At the r2SCAN+rVV10 level, (2,4-dimethylpentadienyl)(ethylcyclopentadienyl)ruthenium adsorbed on α-cristobalite SiO2(101) with 2.4 OSiMe3 and 2.4 OH per nm² (associative (non-dissociative) adsorption at 0.61 nm⁻²) (remark: distant slab atoms move, so it may depend on the cell's size; one of several forms of this termination) shows a Q_Bader(adsorbate), net of 0.01 e and an adsorption-induced vacuum level shift of 0.30 eV.
According to HSE06 on r2SCAN geometries, an In atom (with a share of the trapped electrons; neighbours O at 2.18, 2.19, 2.20 and 2.23 Å; nearest metal In at 2.86 Å; 1.82 Å from the defect) at an O vacancy (charge 0; the missing O was bonded to 3 In; nearest metals In at 1.8 Å, In at 1.8 Å, In at 2.5 Å, In at 3.4 Å and In at 3.7 Å) in In2O3 in the amorphous state (remark: such values missed their lab check, which had only other elements; a learned potential made the glass) has a quadrupole coupling constant C_Q of ¹¹⁵In of 148 MHz and a η (EFG) of 0.77.
According to r2SCAN-D4//ωB97X-D3(BJ), the gas-phase dissociative ionization e⁻ + ZnEt(NHtBu) → ZnEt⁺ + NHtBu + 2 e⁻ (remark: not checked against measurements) has a 0 K thermochemical limit for the reaction of 10.21 eV.
At the transition-state theory on optB88-vdW//r2SCAN+rVV10 level, the reaction [C4H12NSi]* + MoCl5 → Cl* + [C4H12NSi]MoCl4* at a full inhibitor layer of (dimethylamino)trimethylsilane (bound by SiMe3(NMe2) → SiC4H12N* + CH3*; 0.9 per nm²) on bare amorphous Al2O3 substrate (surface cell area 1.11 nm², p = 10 Pa) (remark: not checked against measurements; from a constrained structure, not a true saddle; one patch of a glass that a learned potential made; the true top may be higher; with estimated vibrations) shows a log10 of the rate constant from the adsorbed state in s⁻¹ at 400 °C of -0.2.
According to transition-state theory on HSE06-D3(BJ)//r2SCAN+rVV10, the reaction O-H* + HfCl4 → O-HfCl3* + HCl on hydroxylated (-111) surface of monoclinic ZrO2, with 4.5 bridging OH groups per nm² (surface cell area 1.33 nm², p = 10 Pa) (remark: not checked against measurements; with estimated vibrations) has an Ea for desorption of the gaseous product (Arrhenius, 250 °C) of 0.55 eV and a log10 of the desorption rate constant of the gaseous product in s⁻¹ at 250 °C of 9.9.
At the r2SCAN meta-GGA level, oxygen impurity at the (11-23)[1-100] symmetric tilt boundary in hexagonal close-packed ruthenium (solute on the Ru site 0.6 Å away from the interface plane, boundary area of 0.83 nm² per solute atom) (remark: this method missed its lab check; the solute relaxes over 1 Å off that site) shows an E_seg relative to an interstitial site in bulk Ru (negative if bound) of -0.97 eV.
According to ωB97M-V without VV10//ωB97X-D3(BJ), gaseous SnCp (name: (cyclopentadienyl)tin) (remark: not checked against measurements) has a mean static electronic polarisability of 16.2 Å^3.
At the HSE06 + transition-state theory with r2SCAN prefactors level, interstitial H in non-crystalline Ga-Zn oxide of metal ratio Ga:Zn = 5:1 (realization no. 2 of the 174-atom cell) (remark: a learned potential made the glass; the activation energy is too high, to judge by measurements) shows an Arrhenius Ea of defect diffusivity D, charge +1, 100–400 °C of 0.86 eV and a base-10 logarithm of the diffusivity prefactor D0 in cm²/s in the +1 charge state, 100–400 °C of -2.6.
According to harmonic transition-state theory on rev-vdW-DF2, the elementary step Mo(C2H5)F4* + H* → MoF4* + C2H6* on Mo(110) (remark: this method missed its lab check on barriers) has a log10 of the site-normalized forward rate constant in s⁻¹ at unit coverages, 200 °C of 0.3, a log10 of the site-normalized forward rate constant in s⁻¹ at unit coverages, 300 °C of 2.6, a log10 of the site-normalized forward rate constant in s⁻¹ at unit coverages, 400 °C of 4.1 and a log10 of the site-normalized backward rate constant in s⁻¹ at unit coverages, 300 °C of 1.4.
At the r2SCAN-D4//ωB97X-D3(BJ) level, the gas-phase protolysis WCl5 + (CH3)3CNH2 → W((CH3)3CNH)Cl4 + HCl (remark: the same calculation in ωB97M-V missed its lab check on activation energies; strong spin-orbit coupling is left out) shows an enthalpy of the doublet transition state relative to the separated reactants at 298 K of 5.0 kJ/mol.
According to r2SCAN meta-GGA, a Zn atom (bonded to 4 O; 3.90 Å from the defect) at interstitial H (charge -1; as a hydroxyl; nearest metals Zn at 2.5 Å, Ga at 2.6 Å, Zn at 2.6 Å, Zn at 2.6 Å and Zn at 2.6 Å) in amorphous Ga-Zn oxide (Ga:Zn = 1:1) (remark: not checked against measurements; a learned potential made the glass; it may ionize in a larger cell; metals trap two of the electrons, and in HSE06 such forms are almost never as stable as charge +1; includes a lasting rearrangement of the glass; without the cell's charged background, about 0.2 eV higher per unit of positive charge; with the core hole its sign may differ) has an initial-state Zn 1s core-level binding energy shift relative to the Zn average in the defect-free film of -0.19 eV and a defect-induced initial-state shift in the Zn 1s binding energy of the same atom of -0.01 eV.
According to r2SCAN-D4//ωB97X-D3(BJ), the prereaction complex for Al(CH3)3(g) + HOSiH2OSiH2OH(g) → Al(OSiH2OSiH2OH)(CH3)2(g) + CH4(g) (singlet; path: proton relay through the neighboring OH; second reactant: a molecular model of a pair of neighbouring silanols; surface modeled: silica) (remark: not checked against measurements) has a 298 K enthalpy referenced to the isolated reactants of -80.1 kJ/mol.
According to B3LYP-D4/C-PCM with 12 explicit outer waters, [La(OH)(H2O)7]²⁺ in aqueous solution (snub disphenoid, spin singlet) has an average La–O(hydroxide) bond length of 2.450 Å, a mean bond length ⟨La–Ow⟩ of 2.679 Å, an avg. no. of H-bonds donated to outer H₂O of 14.5 and an average number of H-bonds accepted from outer-shell waters of 7.5.
According to transition-state theory on rev-vdW-DF2//r2SCAN+rVV10, the reaction Hf(NMe2)4 → C8H23HfN4* + H* (by C-H scission; Hf(NMe2)4 = tetrakis(dimethylamido)hafnium) at a full inhibitor layer of butyl(dimethylamino)dimethylsilane (bound by SiMe2(nBu)(NMe2) → SiC8H20N* + ½ H2; 1.3 per nm²), less one molecule per cell, on Cu(111) (clean surface) (surface cell area 1.48 nm², p = 10 Pa) (remark: not checked against measurements; no path to this product was searched; with estimated vibrations) has a lg(k_rev/s⁻¹), T = 250 °C of 9.6.
According to r2SCAN+rVV10, Be/Zr co-substituted wurtzite GaN with cation-site fractions of 8.33% Be and 8.33% Zr (cell and ions relaxed to zero stress, single Ga40Be4Zr4N48 SQS cell) has a CN_eff(Ga) of 4.0, an average bond length lav of Ga of 1.947 Å, a CN_eff(Be) of 4.0, an average bond length lav of Be of 1.829 Å, a CN_eff(Zr) of 4.0 and an average bond length lav of Zr of 2.049 Å.
According to HSE06 on r2SCAN geometries, an O atom (bonded to 1 In, 1 Ga and 2 Zn; 2.56 Å from the defect) at interstitial H (charge -1; as H on metal; nearest metals Ga at 1.6 Å, Ga at 2.0 Å, Zn at 2.6 Å, Zn at 3.1 Å and In at 3.3 Å) in a-In–Ga–Zn–O with cation ratio In:Ga:Zn = 2:1:3 (remark: such values missed their lab check; a learned potential made the glass; usually not the lowest form at this charge) has a ¹⁷O quadrupolar coupling constant C_Q of -3.13 MHz.
At the DFT (PBEsol) level, trigonal intermetallic Li7Pb2 (P-3m1) (r2SCAN lattice parameters and atomic positions) shows a ρ₀λ product along a (constant mean free path approximation) of 20.2 ×10⁻¹⁶ Ω m², a (ρ₀λ)_c, constant mean free path of 39.7 ×10⁻¹⁶ Ω m² and a ratio λ/⟨σ⟩ of mean free path to direction-averaged conductivity (constant λ) of 24.1 ×10⁻¹⁶ Ω m².
According to HSE06 on r2SCAN geometries, an O atom (bonded to 1 In and 2 Zn at 1.90 to 2.07 Å) in amorphous In-Ga-Zn oxide (In:Ga:Zn = 1:1:4) (defect-free, quenched sample 4) (remark: such values missed their lab check; a learned potential made the glass) has a ¹⁷O quadrupolar coupling constant C_Q of 4.99 MHz.
At the a collision-limit estimate on ωB97M-V//PBE0-D3(BJ) level, the gas-phase reaction PH2(SMe) → PH2 + SMe (remark: not checked against measurements) shows a log10 of the upper-bound first-order rate constant (s⁻¹) in the high-pressure limit at 200 °C of -11.7, a log10 of the upper-bound first-order rate constant (s⁻¹) in the high-pressure limit at 300 °C of -6.6 and a log10 of the upper-bound first-order rate constant (s⁻¹) in the high-pressure limit at 400 °C of -2.9.
According to HSE06 hybrid DFT, an O vacancy with added NH near the interface of amorphous HfO2 on amorphous In2O3 (0.0 Å into the amorphous HfO2 from interface 1) (remark: one site in one model; the passivant doesn't stay bonded at the defect; its depth differs with its charge) has a total spin moment in charge state +2 of 0.00 μB.
At the transition-state theory on r2SCAN+rVV10 level, bis(cyclopentadienyl)ruthenium adsorbed on clean (110) surface of NiAl (0.92 nm² periodic slab model) (remark: not checked against measurements) shows a molecular desorption activation energy from the local Arrhenius slope at 250 °C of 0.55 eV, a log10 of the frequency factor for molecular desorption in s⁻¹ at 250 °C of 16.0, a common logarithm of k_des in s⁻¹ for the molecularly adsorbed species leaving intact at 150 °C of 9.4, a common logarithm of k_des in s⁻¹ for the molecularly adsorbed species leaving intact at 250 °C of 10.7, a common logarithm of k_des in s⁻¹ for the molecularly adsorbed species leaving intact at 350 °C of 11.5 and a common logarithm of k_des in s⁻¹ for the molecularly adsorbed species leaving intact at 450 °C of 12.1.
At the ωB97M-V//ωB97X-D3(BJ) level, the fragmentation pathway [SiH(OH)]⁺ → Si(OH) + [H]⁺ (gas phase) (remark: not checked against measurements) shows a dissociation energy (T = 0 K) of 7.92 eV.
At the r2SCAN on r2SCAN+rVV10 geometries level, a surface Co atom (bonded to 9 Co, and to 2 C of the adsorbate; 0.1 Å above the adsorbate-free surface's top heavy atom) beside the adsorbed product of the step aniline → NHPh* + H* (aniline dissociates at a bond to H) on bare Co(0001) (coverage 1.19 per nm²) (remark: the product may have lower forms) shows a ground-state QTAIM charge of Co of 0.13 e, a Bader charge on Co in the core-hole state, including the charge of the hole of 0.01 e, a ground-state μ_spin(Co) of 1.62 μB and a Co atomic spin moment (core-hole state) of 0.35 μB.
At the PBEsol ΔSCF on r2SCAN geometries level, a W atom (bonded to 1 H at 1.97 Å, 2 O at 2.00 to 2.60 Å and 6 W at 2.68 to 3.29 Å; bonded to the added H; in the electrode's outer plane that the polarization points towards) at H on O's site (1.1 Å outside the electrode's outer plane that the polarization points towards) in a stack of orthorhombic Hf0.5Zr0.5O2 between W(001) electrodes with 6.0 more O per nm² (remark: atoms' shifts narrowly missed their lab check; one small model of the interface; the stack has a lower, rebuilt form; includes a wider rearrangement of the stack) shows a ΔEB(W 4f) relative to the same atom in the defect-free system of 0.03 eV, an initial-state component of the W 4f CLS vs. the same atom in the defect-free cell of 0.01 eV and a final-state relaxation contribution to the W 4f BE shift vs. the same atom with no defect of 0.02 eV.